First-principles data

compound & space group & system & theory & remark & result \\
\hline
bare TiN(100) & - & N atom (bonded to 2 H and C, and to Ti of the surface) of intact adsorbed aniline, coverage 0.86 per nm² & RPBE ΔSCF on r2SCAN+rVV10 geometries & not checked against measurements & core-level N 1s binding-energy shift (relative to N bonded to 2 H and C in gaseous aniline, after adding the adsorbate-free surface's work function) -1.48 eV \\
α-AlF3(11-20) & - & top Al atom (originally bonded to 5 F) carrying 1 Cl (the surface has 1 F fewer), 1.39 nm² cell & r2SCAN+rVV10 & - & Bader charge on Al 2.61 e; distance the Al atom is displaced outwards 0.00 Å; minimum Al-surface bond length 1.76 Å; remaining back-bond count of the Al atom to the surface 4 \\
a-SiN:H with 20 at.% H (Si44N62H26 model) & - & reaction Si-H + H2O → Si-OH + H2 of one molecule with one Si-H bond, single representative bond, r = 1.48 Å, attacked Si: r(Si-H) = 1.48 Å, r(Si-N) = 1.73/1.74/1.81 Å, leaving H: bound to 1 Si & r2SCAN+rVV10 & barely checked against measurements; the glass is a bond-switching model; probably about 0.2 eV too low, to judge by coupled cluster on molecules & saddle-point energy (isolated molecule + pristine glass taken as zero) 1.64 eV; barrier to reaction from the molecule's energetically most favourable state beside the bond 2.34 eV \\
gas-phase dissociative ionization e⁻ + MoCp2Me → MoCp2⁺ + CH3 + 2 e⁻ & - & - & PBE0-D3(BJ)//ωB97X-D3(BJ) & not checked against measurements & thermochemical onset at 0 K 7.53 eV \\
perovskite SrTiO3 with 4 Ba for Sr in 8 formula units & - & one quasi-random cell, (001) film clamped to the lattice of SrVO3, space group P42mc, pseudocubic axes a ≤ b, single domain at 0 K and fixed strain & GGA-PBEsol & the same calculation in r2SCAN+rVV10 missed its lab check; for one orientation of the dopants; the cell is polar, so this may be a frozen ferroelectric's response; omits the quantum motion that keeps real SrTiO3 non-polar & large-signal out-of-plane permittivity over ±1 MV/cm 21.0; induced out-of-plane polarisation at a field of 1 MV/cm, in the stiffer sense 1.73 μC/cm2; volumetric energy storage density (ESD) at 1 MV/cm across the film thickness in the stiffer bias polarity 0.86 J/cm³ \\
Zr5Sb3As & P63/mcm & - & r2SCAN meta-GGA & - & a-axis lattice constant 8.627 Å; cell length c 5.955 Å \\
interstitially incorporated Al in amorphous HfSiO4 & - & q = +3, E_F = E_g/2 above the VBM, average of the lowest-energy sites of all cells & HSE06 on r2SCAN geometries & not checked against measurements; a learned potential made the glass & solution energy relative to a free Al atom -6.48 eV \\
amorphous InGaZnO4 of low density (4.75 g/cm³) & - & Zn atom (bonded to 4 O at 1.91 to 2.25 Å), defect-free, quenched sample 8 & HSE06 on r2SCAN geometries & such values missed their lab check; a learned potential made the glass & C_Q(⁶⁷Zn) 33.7 MHz \\
dissociation of adsorbed CH2CHC into adsorbed CHCHC and H on Rh(211) & - & - & r2SCAN+rVV10//rev-vdW-DF2 & not checked against measurements; the slab's lower magnetic state isn't used & energy change of the surface reaction, each species adsorbed on its own -0.34 eV \\
surface decomposition of TaI3* to TaI2* + I* on the Si termination of TaSi2(10-12) & - & - & rev-vdW-DF2 & this method puts whole depositions too far uphill; the surface itself rearranges & energy change of the surface reaction, each species adsorbed on its own -0.23 eV \\
dissociative electron ionisation of an isolated BH2(PH3) molecule into BH2⁺, neutral PH3 and 2 outgoing electrons & - & - & PBE0-D3(BJ)//ωB97X-D3(BJ) & not checked against measurements & thermochemical onset at 0 K 10.14 eV \\
gaseous Si(N(CH3)2)3 & - & - & ωB97X-D3(BJ) & - & permanent electric dipole moment (μ) 1.00 D \\
gaseous RuCl3Br & - & name: bromotrichlororuthenium & binary-encounter-Bethe (BEB) theory on Hartree-Fock orbitals with an ωB97M-V threshold & not checked against measurements; Hartree-Fock's electronic state may differ from DFT's; a ground state's spin is unsure & electron collisional ionisation rate coefficient in a Maxwellian plasma with kT_e = 2 eV 3.9e-16 m³/s; electron collisional ionisation rate coefficient in a Maxwellian plasma with kT_e = 3 eV 3.3e-15 m³/s; electron collisional ionisation rate coefficient in a Maxwellian plasma with kT_e = 5 eV 2.2e-14 m³/s; electron collisional ionisation rate coefficient in a Maxwellian plasma with kT_e = 10 eV 1.2e-13 m³/s \\
gas-phase dissociative ionization e⁻ + Ni(iPr-amd) → Ni⁺ + iPr-amd + 2 e⁻ & - & iPr-amd: N,N'-diisopropylacetamidinato & PBE0-D3(BJ)//ωB97X-D3(BJ) & not checked against measurements & thermochemical onset at 0 K 10.95 eV \\
a regular Si-Si bond with added 2 F near the interface of Si4O5N2 on Si(001) & - & 1.0 Å into the Si from interface 1 & HISS & one site in one model; shallow levels aren't counted & charge state of lowest formation energy over the whole Si band gap 0.00 e \\
the gas-phase reaction WF5Br → WF5 + Br & - & - & a collision-limit estimate on ωB97M(2)//PBE0-D3(BJ) & not checked against measurements & upper-limit estimate of log10(k_∞ / s⁻¹) at T = 200 °C -10.0; upper-limit estimate of log10(k_∞ / s⁻¹) at T = 300 °C -5.2; upper-limit estimate of log10(k_∞ / s⁻¹) at T = 400 °C -1.8 \\
gas-phase reaction ZnCl(OEt) → ZnCl(OH) + C2H4 & - & - & ωB97M(2)//PBE0-D3(BJ) & not checked against measurements & reaction enthalpy at 298 K 51.6 kJ mol⁻¹ \\
F occupying the oxygen site in amorphous 3:1:2 In-Ga-Zn oxide & - & in place of an O atom that had three In nearest neighbors at 2.07, 2.13 and 2.15 Å & HISS & a learned potential made the glass; not checked against measurements; one site in one model & incorporation energy of ½F2 into the O vacancy (initial charge 0, final charge +1, Fermi energy at the CBM, negative if exothermic) -5.40 eV; incorporation energy of ½F2 into the O vacancy (initial charge +2, final charge +1, Fermi energy at the CBM, negative if exothermic) -4.78 eV \\
Si(NH2)(OH)2-N(SiH3)2 + HF reaction in water (Si–N bond breaking, silicon nitride cluster model) & - & microsolvated by 3 extra waters, 1 mol/L etchant, associative route & ωB97M-V/SMD//B3LYP-D4 & this method missed its lab check; in ωB97M-V/SMD it lies below a neighboring minimum, so is no barrier from that side & ΔG(separated reactants → TS2) at 25 °C (H transfer) 39.6 kJ mol⁻¹; ΔG‡ of TS3 (step with 2 H transfers) with respect to the separated reactants at 25 °C 43.5 kJ mol⁻¹ \\
a shorted capacitor of polar (Pca21) Hf0.5Zr0.5O2 (001) between W(110) electrodes & - & 8 cation planes thick, ordered alloy, bcc W strained to fit the film, abrupt single-domain model, polarization counted from cubic fluorite, with 1/2 N added for each outermost cation at its top interface, polarized toward the top interface, planes counted from the interface that the polarization points away from & r2SCAN+rVV10 & not checked against measurements & average atoms-in-molecules (AIM) charge per cation in cation layer 1 2.45 e; average atoms-in-molecules (AIM) charge per cation in cation layer 2 2.67 e; average atoms-in-molecules (AIM) charge per cation in cation layer 3 2.67 e; average atoms-in-molecules (AIM) charge per cation in cation layer 4 2.67 e; average atoms-in-molecules (AIM) charge per cation in cation layer 5 2.67 e; average atoms-in-molecules (AIM) charge per cation in cation layer 6 2.67 e \\
SiH2OC(CH3)(CHC(CH3)(O))(a) → SiHOC(CH3)(CHC(CH3)(O))(a) + H(a) on NiSi (111) with Ni/Si termination & - & - & harmonic transition-state theory on rev-vdW-DF2 & this method missed its lab check on barriers; the barrier may be too low, as DFT didn't follow the whole path & base-10 logarithm of the forward reaction rate constant in s⁻¹ at 200 °C 8.2; base-10 logarithm of the forward reaction rate constant in s⁻¹ at 300 °C 9.0; base-10 logarithm of the forward reaction rate constant in s⁻¹ at 400 °C 9.6; log₁₀(k_−1/s⁻¹), reverse step, per site with θ = 1 for each reacting adsorbate, T = 300 °C 5.4 \\
SiMe3(NMe2) adsorbed on amorphous Si3N4 with 4.3 NH2 and 4.3 NH per nm² & - & coverage 0.86 per nm², intact & CCSD(T)-corrected RPA+rSE//r2SCAN+rVV10 & not checked against measurements; the cluster correction is less sure than usual; one small patch, and a learned potential made the glass; the surface is metastable, as it has a lower form & adsorption energy E_ads (negative = exothermic) -0.60 eV \\
clean Ru(0001) & - & band of the Ru-O stretch of O bonded to Mo and Ru (one mode per cell) at the reacting site after the step MoO2Cl2 → MoOCl2* + O*, 1.0 nm² supercell & rev-vdW-DF2 & not checked against measurements; the product may have lower forms & IR intensity per cell with the field normal to the surface 0.1 km/mol \\
oxidative reaction between the HO2⁻ ion and the Si–H bond of Si(SiH3)F2–H (a molecular model of silicon) in aqueous medium & - & stepwise oxidation mechanism, 3 additional explicit waters, etchant concentration 1 mol/L & LC-ωPBE-D3(BJ)/SMD//B3LYP-D4 & this method missed its lab check & activation free energy at 25 °C (largest rise from the reactants or any earlier minimum) 89.2 kJ mol⁻¹; log10 of the per-bond transition state theory rate in s⁻¹ at 25 °C in 1 M etchant -2.8 \\